DFT results

PET-OMat-S (machine-learned potential) predicts that a neutral As-on-In antisite (site 2 of 2) in InGaAs2 in R3m (32-atom cell, from the pure elements) has a ΔEf of 1.3 eV.
PET-OMat-S+D3(BJ) (machine-learned potential) predicts that a neutral In vacancy (V_In) (site 2 of 2) in YSc₅In₂N₈ in No. 160 (48-atom cell, from the pure elements) has a ΔEf of 4.8 eV.
r²SCAN predicts that a neutral Cd-on-Mg antisite defect (Cd_Mg) (site 3 of 4) in ordered Mg₀.₈Cd₀.₂Se in No. 8 (30-atom cell, from the pure elements) has a ΔEf of 1.4 eV.
SCAN gives a neutral Si-on-Ge antisite defect (Si_Ge) (site 2 of 2) in Ge₂SiN₄ in No. 9 (28-atom cell, from the pure elements) (remark: doubtful: it includes the strain energy of another functional's geometry) a ΔEf of -2.3 eV.
PBE gives a neutral Mo vacancy (V_Mo) in a sheet of molybdenum disulfide (36-atom cell, Mo-rich) a ΔEf of 7.2 eV.
PBE predicts that a neutral As vacancy (V_As) in NaCuAs in No. 194 (24-atom cell, from the pure elements) has a ΔEf of 1.5 eV.
PW91 predicts that a neutral In vacancy (V_In) (site 2 of 5) in In₅AlP₆ in No. 1 (24-atom cell, from the pure elements) (remark: doubtful: it includes the strain energy of another functional's geometry) has a ΔEf of 3.6 eV.
PET-MAD-S 1.6 (machine-learned potential) predicts that a neutral interstitial H atom (Hᵢ) in Sc₂AlN₃ in No. 12 (36-atom cell, from the pure elements) has a ΔEf of 1.1 eV.